Calculated properties

With r2SCAN, we obtain for orthorhombic Ca3Cu2Ge2 in No. 57 a ρλ product along the least favorable axis of 598 ×10⁻¹⁶ Ω m².

Calculations on rhombohedral Ti4SnTe8 in No. 166 with r2SCAN+rVV10 yield a ρλ product along the least favorable axis of 218 ×10⁻¹⁶ Ω m² and a spin polarization of the current of 27 %.

With r2SCAN, we obtain for HfNiGa in P-62m a ρλ product along the least favorable axis of 364 ×10⁻¹⁶ Ω m².

With r2SCAN, we obtain for orthorhombic YGa2Al in No. 63 a ρλ product along the least favorable axis of 33.3 ×10⁻¹⁶ Ω m².

Calculations on YFe3 in P63/mmc with r2SCAN yield a ρλ product along the least favorable axis of 28.6 ×10⁻¹⁶ Ω m² and a spin polarization of the current of 69 %.

With r2SCAN, we obtain for rhombohedral Sc8Sb3PTe4 in No. 166 a ρλ product along the least favorable axis of 27.3 ×10⁻¹⁶ Ω m².

Calculations on rhombohedral Ti3Mo3Sb2 in No. 155 with r2SCAN yield a ρλ product along the least favorable axis of 45.8 ×10⁻¹⁶ Ω m².

Calculations on hexagonal Cu6InGe in No. 187 with r2SCAN yield a ρλ product along the least favorable axis of 9.49 ×10⁻¹⁶ Ω m².

With r2SCAN, we obtain for orthorhombic Mg8Ga3Ge2 in No. 65 a ρλ product along the least favorable axis of 110 ×10⁻¹⁶ Ω m².

Calculations on Y2Mg3In3 in Pmmm with r2SCAN yield a ρλ product along the least favorable axis of 18.8 ×10⁻¹⁶ Ω m².

Calculations on Lu2Os2Si2C in C2/m with r2SCAN yield a ρλ product along the least favorable axis of 32.8 ×10⁻¹⁶ Ω m².

Calculations on monoclinic La3CoZn in No. 12 with r2SCAN yield a ρλ product along the least favorable axis of 39.6 ×10⁻¹⁶ Ω m².

Calculations on rhombohedral Cu3TiTe3Se in No. 160 with r2SCAN+rVV10 yield a ρλ product along the least favorable axis of 29.3 ×10⁻¹⁶ Ω m².

With r2SCAN, we obtain for tetragonal ordered HfIn0.5Al0.5 in No. 123 a ρλ product along the least favorable axis of 13.4 ×10⁻¹⁶ Ω m².

With r2SCAN, we obtain for BaPt4Zn6 in P-6m2 a ρλ product along the least favorable axis of 25.6 ×10⁻¹⁶ Ω m².

Calculations on orthorhombic Rh6In5Ga in No. 65 with r2SCAN yield a ρλ product along the least favorable axis of 17.2 ×10⁻¹⁶ Ω m².

Calculations on tetragonal NbCo2B2 in No. 139 with r2SCAN yield a ρλ product along the least favorable axis of 10.8 ×10⁻¹⁶ Ω m².

Calculations on tetragonal CaPt2Zn9 in No. 141 with r2SCAN yield a ρλ product along the least favorable axis of 16.8 ×10⁻¹⁶ Ω m².

Calculations on La2Ir3CuSi4 in P-4m2 with r2SCAN yield a ρλ product along the least favorable axis of 44.5 ×10⁻¹⁶ Ω m².

With r2SCAN, we obtain for orthorhombic Mg6Sn3Bi in No. 36 a ρλ product along the least favorable axis of 89.1 ×10⁻¹⁶ Ω m².

Calculations on monoclinic Y2RhGeSi in No. 12 with r2SCAN yield a ρλ product along the least favorable axis of 38.9 ×10⁻¹⁶ Ω m² and a spin polarization of the current of 30 %.

With r2SCAN, we obtain for La3NiPd2 in P21/m a ρλ product along the least favorable axis of 27.4 ×10⁻¹⁶ Ω m².

Calculations on Ti4Ta2Al3N3 in C2/c with r2SCAN yield a ρλ product along the least favorable axis of 78.8 ×10⁻¹⁶ Ω m².

With r2SCAN, we obtain for monoclinic IrCuGa3 in No. 12 a ρλ product along the least favorable axis of 28.3 ×10⁻¹⁶ Ω m².

Calculations on orthorhombic Y3Ir3Al in No. 63 with r2SCAN yield a ρλ product along the least favorable axis of 39.4 ×10⁻¹⁶ Ω m².

With r2SCAN, we obtain for CaSc3Al8 in P3m1 a ρλ product along the least favorable axis of 15.4 ×10⁻¹⁶ Ω m².

With r2SCAN, we obtain for NbAg2Au8 in C2/m a ρλ product along the least favorable axis of 41.6 ×10⁻¹⁶ Ω m².

With r2SCAN, we obtain for orthorhombic LaIn6Bi in No. 65 a ρλ product along the least favorable axis of 15.0 ×10⁻¹⁶ Ω m².

Calculations on Sc4Ru3Si in P4/mmm with r2SCAN yield a ρλ product along the least favorable axis of 25.1 ×10⁻¹⁶ Ω m².

With r2SCAN, we obtain for hexagonal YPt3Ga2 in No. 191 a ρλ product along the least favorable axis of 26.9 ×10⁻¹⁶ Ω m².

With r2SCAN, we obtain for monoclinic SrAu11Zn in No. 12 a ρλ product along the least favorable axis of 18.6 ×10⁻¹⁶ Ω m².

Calculations on orthorhombic BaSrRhAs in No. 38 with r2SCAN+rVV10 yield a ρλ product along the least favorable axis of 455 ×10⁻¹⁶ Ω m².